Simulation summary

When Al4N3P (space group Cmc21, No. 36) is calculated with DD-r2SCANH, the calculated largest spacing between adjacent energy levels near the Fermi level is 3.377 eV and the calculated ε(lowest unoccupied) − ε(highest occupied) is 3.377 eV.